Calculated properties

Compound & Symmetry & System & Functional & Result \\
\hline
tetragonal Nb$_{5}$Pd$_{4}$P$_{4}$ & I4/m, tetragonal & r²SCAN geometry & r2SCAN + SOC & ballistic conductance per area (across the (001) plane) 0.330 ×10¹⁵ S/m²; ballistic conductance per area (across the (100) plane) 0.312 ×10¹⁵ S/m²; ballistic conductance per area (across the (110) plane) 0.313 ×10¹⁵ S/m²; ballistic conductance per area (across the (101) plane) 0.327 ×10¹⁵ S/m²; ballistic conductance per area (across the (111) plane) 0.323 ×10¹⁵ S/m² \\
orthorhombic Re$_{2}$P & Pnma, orthorhombic & r2SCAN-optimized geometry with lattice parameters b < a < c & DFT (r2SCAN) & ballistic conductance per area (across the (001) plane) 0.602 ×10¹⁵ S/m²; ballistic conductance per area (across the (100) plane) 0.504 ×10¹⁵ S/m²; ballistic conductance per area (across the (010) plane) 0.581 ×10¹⁵ S/m²; ballistic conductance per area (across the (110) plane) 0.550 ×10¹⁵ S/m²; ballistic conductance per area (across the (101) plane) 0.541 ×10¹⁵ S/m²; ballistic conductance per area (across the (011) plane) 0.596 ×10¹⁵ S/m² \\
cubic Ca$_{6}$Ag$_{16}$N & Im-3m, cubic & r²SCAN geometry & r2SCAN + SOC & ballistic conductance per area (across the (001) plane) 0.285 ×10¹⁵ S/m²; ballistic conductance per area (across the (110) plane) 0.275 ×10¹⁵ S/m²; ballistic conductance per area (across the (111) plane) 0.278 ×10¹⁵ S/m² \\
B1 YAs & - & r²SCAN geometry & DFT (PBEsol) & ballistic conductance per area (across the (001) plane) 0.118 ×10¹⁵ S/m²; ballistic conductance per area (across the (110) plane) 0.121 ×10¹⁵ S/m²; ballistic conductance per area (across the (111) plane) 0.124 ×10¹⁵ S/m² \\
rock-salt SnP & Fm-3m & r2SCAN structure & DFT (PBEsol) & ballistic conductance per area (across the (001) plane) 0.743 ×10¹⁵ S/m²; ballistic conductance per area (across the (110) plane) 0.847 ×10¹⁵ S/m²; ballistic conductance per area (across the (111) plane) 0.891 ×10¹⁵ S/m² \\
LaPtGe & I41md & r2SCAN structure & DFT (PBEsol) & ballistic conductance per area (across the (001) plane) 0.264 ×10¹⁵ S/m²; ballistic conductance per area (across the (100) plane) 0.328 ×10¹⁵ S/m²; ballistic conductance per area (across the (110) plane) 0.368 ×10¹⁵ S/m²; ballistic conductance per area (across the (101) plane) 0.330 ×10¹⁵ S/m²; ballistic conductance per area (across the (111) plane) 0.366 ×10¹⁵ S/m² \\
rhombohedral CdMo$_{6}$S$_{8}$ & R-3, rhombohedral & r²SCAN geometry & hybrid DFT (HSE06) & ballistic conductance per area (across the (0001) plane) 0.223 ×10¹⁵ S/m²; ballistic conductance per area (across the (10-10) plane) 0.217 ×10¹⁵ S/m²; ballistic conductance per area (across the (11-20) plane) 0.218 ×10¹⁵ S/m²; ballistic conductance per area (across the (10-11) plane) 0.231 ×10¹⁵ S/m² \\
cubic La$_{2}$C$_{3}$ & I-43d, cubic & r²SCAN geometry & hybrid DFT (HSE06) & ballistic conductance per area (across the (001) plane) 0.122 ×10¹⁵ S/m²; ballistic conductance per area (across the (110) plane) 0.121 ×10¹⁵ S/m²; ballistic conductance per area (across the (111) plane) 0.123 ×10¹⁵ S/m² \\